Calculated properties

Formula & Space group & System & Functional & Remark & Result \\
\hline
monoclinic HfMoSb$_4$ & Cm, #8 & neutral antisite molybdenum on the hafnium sublattice (MoHf), supercell of 48 atoms & hybrid DFT (HSE06) & - & computed gap between filled and empty levels 0.000 eV \\
tetragonal Cd$_2$P$_4$SiSn & I$\bar{4}$, #82 & (100) facet, thickness t = 11.5 Å & DFT (LDA) & doubtful: it includes the strain energy of another functional's geometry & surface energy 0.95 J/m2 \\
rhombohedral BiPSc$_2$ & R$\bar{3}$m, #166 & (11$\bar{2}$0) facet, thickness t = 5.7 Å & r2SCAN+SOC & - & surface energy 1.25 J/m2 \\
cubic NbV$_4$Zr & F$\bar{4}$3m, #216 & hafnium at the zirconium position (Hf$_{Zr}$), on 1 of 4 sublattice sites & DFT (r2SCAN) & - & density of states within about 0.4 eV of the Fermi level 1.592 states/eV per atom \\
tetragonal NbNiSi & P4/nmm, #129 & - & hybrid DFT (HSE06) & doubtful: it includes the strain energy of another functional's geometry & energy of formation -0.75 eV/atom \\
tetragonal Mo$_2$NbTa$_3$ & P4/mmm, #123 & (110) facet, thickness t = 4.5 Å & PET-OMat-S (machine-learned potential) & - & surface energy 2.38 J/m2 \\
tetragonal Cl$_3$CsSr & - & - & rev-vdW-DF2 & - & volume 34.9 Å³/atom \\
TiV2Ru & F-43m & - & hybrid DFT (HSE06) & - & density of states within about 0.2 eV of the Fermi level 0.936 states/eV per atom; mean Fermi velocity 4.521 10⁵ m/s \\
monoclinic Al$_3$Ga$_2$In$_3$P$_8$ & Pm, #6 & neutral phosphorus self-interstitial (P$_{i}$), supercell of 32 atoms & DFT (PBEsol) & doubtful & net spin moment of the cell 0.995 μB; largest spin moment on one atom 0.162 μB \\
tetragonal C$_5$HfTa$_4$ & I4/m, #87 & (110) facet, thickness t = 10.0 Å & hybrid DFT (HSE06) & - & density of states within about 0.2 eV of the Fermi level 0.277 states/eV per atom \\
TaNb2Ge2 & P4/mbm & Al substituting for Ge, 1 in 12 & hybrid DFT (HSE06) & - & substitution energy -0.04 eV \\
orthorhombic La$_3$PSe$_2$ & Immm, #71 & (001) facet, thickness t = 19.2 Å & hybrid DFT (HSE06) & - & work function 2.37 eV \\